- InIrLi2 (No. 216), at a pressure of 5 GPa: DFT (PBE) DOS within ~0.2 eV of E_F 0.302 states/eV per atom, average Fermi velocity 8.156 10⁵ m/s
- NiPtRuSi6 (No. 156): PW91 DOS within ~0.2 eV of E_F 0.274 states/eV per atom
- OsHfSi (No. 189), +2.4% uniaxial strain parallel to [11-20]: DFT-LDA (remark: doubtful: the average over energy may be far from the value at the Fermi level itself, and can even change the other way) DOS within ~0.2 eV of E_F 0.454 states/eV per atom
- TiCl2 (No. 164), at a pressure of 1.5 GPa: r2SCAN meta-GGA DOS within ~0.2 eV of E_F 0.625 states/eV per atom
- TiCo2Al (P4/mmm), -1.6% uniaxial strain along [001]: DFT (PBEsol) DOS within ~0.2 eV of E_F 0.644 states/eV per atom, average Fermi velocity 3.047 10⁵ m/s, strain energy 2.650 meV atom⁻¹, applied uniaxial stress (σ > 0 for tension) -4.438 GPa
- zinc-blende GaBi (F-43m): rSCAN DOS within ~0.2 eV of E_F 0.068 states/eV per atom
- PtCuSb (No. 216): r2SCAN meta-GGA DOS within ~0.2 eV of E_F 0.437 states/eV per atom, average Fermi velocity 9.314 10⁵ m/s, polycrystalline shear modulus in the Voigt-Reuss-Hill approximation 8.66 GPa, Young's modulus E in the Hill approximation 25.42 GPa, elastic constant C11 138.4 GPa, elastic constant C12 131.5 GPa
- TaTiN (No. 65), sheared by +3.6% between the [100] and [001] axes: DFT (PBEsol) DOS within ~0.2 eV of E_F 0.551 states/eV per atom